[r²SCAN] NaCuMgTe2 [R3m, No. 160]: density = 4.38 g/cm^3, energy above the convex hull of competing phases = 40 meV/atom, E_coh per atom = 3.00 eV/atom
[HSE] KLuTe2 [P63/mmc, No. 194]: calculated VBM–CBM gap = 2.02 eV
[GGA-PBE] RbAg3S2 [C2/m]: magnetic moment = 0.00 Bohr magnetons per atom
[HSE] CuInGeSe4 [I-4, No. 82]: calculated VBM–CBM gap = 1.74 eV; vs experimental value: CuInGeSe4 (tetragonal): band gap 1.26 eV
[r²SCAN] V2RuB2 [Cmmm, No. 65]: formation enthalpy = -0.72 eV/atom
[GGA-PBE] Cr3Ru5As4 [Pm, No. 6]: formation enthalpy = -0.11 eV/atom
[r2SCAN+rVV10] NaCa2GdTe4 [I4/mmm, No. 139]: calculated VBM–CBM gap = 1.61 eV
[r²SCAN] TeSeO6 [R-3, No. 148]: calculated minimum direct band gap = 1.65 eV
[r²SCAN] layered double perovskite BaLaCo2O6: density = 7.02 g/cm^3, energy above the convex hull of competing phases = 74 meV/atom, E_coh per atom = 5.47 eV/atom, electronic DOS g(E_F) = 0.39 per eV per atom
[r2SCAN+rVV10] LuAcCl6 [P42/m, No. 84]: density = 4.22 g/cm^3, energy above the convex hull of competing phases = 57 meV/atom, E_coh per atom = 4.77 eV/atom
[r2SCAN+U+rVV10] K2CrF5 [P4/mmm]: formation enthalpy = -3.11 eV/atom
[r²SCAN] Ce2Rh6B [Fm-3m, No. 225], no spin: mean atomic volume = 15.4 Å³ per atom
[r²SCAN] V5Ge3 [I4/mcm, No. 140], no spin: modulus of rigidity (G) = 111 GPa, E = 280 GPa
[GGA-PBE] Eu2GdO2Cl3 [C2/m, No. 12]: formation enthalpy = -2.73 eV/atom
[r²SCAN] YPt3B [P4mm]: mean atomic volume = 15.8 Å³ per atom
[r2SCAN+rVV10] La4RhCl5 [Immm, No. 71]: mean atomic volume = 27.8 Å³ per atom